Simulation summary

## marcasite-type NiSb2, (010)-oriented surface, 15.7 Å film
LDA results
density of states N(E) averaged over approximately EF ± 0.2 eV: 0.491 states/eV per atom

## NbS2 (P4_2/mnm, #136), (101)-oriented surface, 8.7 Å film
PBE results
remark: doubtful
density of states N(E) averaged over approximately EF ± 0.2 eV: 0.354 states/eV per atom

## PdPtSi2 (Pmn2_1, #31), (010)-oriented surface, 11.1 Å film
PBE results
density of states N(E) averaged over approximately EF ± 0.2 eV: 0.315 states/eV per atom

## Ca2CuO2Br2 (I4/mmm), sheet, 1 layer
PBE+D3(BJ) results
density of states N(E) averaged over approximately EF ± 0.2 eV: 0.119 states/eV per atom

## Au (Im-3m, #229)
PBEsol results
density of states N(E) averaged over approximately EF ± 0.2 eV: 0.281 states/eV per atom
⟨vF⟩: 14.09 10⁵ m/s

## NbTi2N3 (Immm, #71)
rVV10 results
density of states N(E) averaged over approximately EF ± 0.2 eV: 0.433 states/eV per atom

## WTaO4 (Cmmm, #65), (010)-oriented surface, 3.5 Å film
r2SCAN results
remark: doubtful
density of states N(E) averaged over approximately EF ± 0.2 eV: 0.439 states/eV per atom

## Pd2CoHf3Ge3 (Amm2, #38), (010)-oriented surface, 17.7 Å film
r2SCAN results
density of states N(E) averaged over approximately EF ± 0.2 eV: 0.477 states/eV per atom

## AlCuCoTi (P4mm, #99), (110)-oriented surface, 9.9 Å film
PBE results
density of states N(E) averaged over approximately EF ± 0.2 eV: 0.770 states/eV per atom

## Ti4C3N (R-3m, #166)
PBEsol results
density of states N(E) averaged over approximately EF ± 0.2 eV: 0.205 states/eV per atom

## PdNiGeSi (Pmn21), (010) surface, 5.7 Å film
PBE results
density of states N(E) averaged over approximately EF ± 0.2 eV: 0.566 states/eV per atom

## W2Mo (C2/m)
PBE results
density of states N(E) averaged over approximately EF ± 0.2 eV: 0.509 states/eV per atom

## Al3CoTaTi (Amm2, #38), (010)-oriented surface, 5.5 Å film
r2SCAN results
density of states N(E) averaged over approximately EF ± 0.2 eV: 0.767 states/eV per atom

## CrS2 (I-42d)
LDA results
density of states N(E) averaged over approximately EF ± 0.2 eV: 0.711 states/eV per atom
spin polarization near EF: 11.21 %
maximum local spin moment: 1.610 μ_B

## θ-Ga2Cu, (001)-oriented surface, 17.3 Å film
PBEsol results
density of states N(E) averaged over approximately EF ± 0.2 eV: 0.372 states/eV per atom

## In (P6_3/mmc, #194), (0001)-oriented surface, 13.8 Å film
PBEsol results
density of states N(E) averaged over approximately EF ± 0.2 eV: 0.585 states/eV per atom